Simulation summary

W(100) without adsorbates, one impact of a neutral 15 eV He atom, incident along the normal, on a line that passes 1.45 Å from W at the top and 1.35 Å from W 1.5 Å below the top, slab at 0 K, depths below the host's highest atom, negative above it
functional: r2SCAN molecular dynamics
remark: one trajectory, not a mean
nearest-neighbor distance dNN of the projectile at 0.5 fs: 3.49 Å
nearest-neighbor distance dNN of the projectile at 2.9 fs: 2.91 Å
nearest-neighbor distance dNN of the projectile at 5.3 fs: 2.37 Å
nearest-neighbor distance dNN of the projectile at 7.8 fs: 1.89 Å
nearest-neighbor distance dNN of the projectile at 10.4 fs: 1.57 Å
nearest-neighbor distance dNN of the projectile at 13.2 fs: 1.56 Å